Computed values

TM gives orthorhombic NbPt2 in Immm a heat of formation of -0.71 eV per atom.
r²SCAN predicts that trigonal SrIrO6I in P312 has a heat of formation of -1.25 eV per atom.
HSE predicts that Al4NP2As in R3m has a heat of formation of -0.60 eV per atom.
DFT-LDA gives cubic TiPdPtGa in F-43m a heat of formation of -0.76 eV per atom.
GGA-PBEsol predicts that hexagonal CaAuAl in P-62m has a heat of formation of -0.67 eV per atom.
GGA-PBEsol predicts that orthorhombic In3PAs2 in Pmm2 has a heat of formation of -0.19 eV per atom.
GGA-PBEsol gives tetragonal CaY2InS in P4/mmm a heat of formation of -0.97 eV per atom.
r²SCAN predicts that cubic calcium gallate in Fd-3m has a heat of formation of -2.39 eV per atom.
r²SCAN gives tetragonal Mg4Zn3O7 in I4/mmm a heat of formation of -2.40 eV per atom.
GGA-PBEsol predicts that BaPtZn2Si in I4mm has a heat of formation of -0.50 eV per atom.
MS2 predicts that orthorhombic NbW2Si6 in C222 (remark: doubtful: it includes the strain energy of another functional's geometry) has a heat of formation of -0.24 eV per atom.
r2SCAN+SOC gives tetragonal ordered Hf2.5Zr0.5As4 in I-4 a heat of formation of -0.93 eV per atom.
TM gives monoclinic Ca3Ga6BiSb2 in C2/m (remark: doubtful: it includes the strain energy of another functional's geometry) a heat of formation of -0.39 eV per atom.
GAM predicts that orthorhombic InGaAl2N4 in Pmm2 has a heat of formation of -0.22 eV per atom.
RPA@r2SCAN predicts that V2Ru3 in I4/mmm has a heat of formation of -0.17 eV per atom.
HSE gives trigonal BaPdPO6 in P312 a heat of formation of -1.52 eV per atom.
PET-MAD-S 1.6 (machine-learned potential) gives trigonal Rb2KBr3 in P-3m1 a heat of formation of -2.10 eV per atom.
LAK gives orthorhombic Mo2PtAg in Pmm2 (remark: doubtful: it includes the strain energy of another functional's geometry) a heat of formation of 0.20 eV per atom.
r²SCAN predicts that tetragonal CaMoSe4 in I41/a has a heat of formation of -0.83 eV per atom.
HSE gives rhombohedral Zn2Mg2SeTe3 in R3m a heat of formation of -0.90 eV per atom.
HSE gives rhombohedral Hg5Sn3Se8 in R-3m a heat of formation of -0.23 eV per atom.
MACE-MPA-0 (machine-learned potential) predicts that rhombohedral Ta2Nb5 in R-3m has a heat of formation of 0.00 eV per atom.
MACE-MPA-0 (machine-learned potential) predicts that triclinic Sc4LaBi3O12 in P1 has a heat of formation of -2.80 eV per atom.
SevenNet-l3i5 (machine-learned potential) predicts that rhombohedral PbB2ZrS6 in R-3 has a heat of formation of -0.70 eV per atom.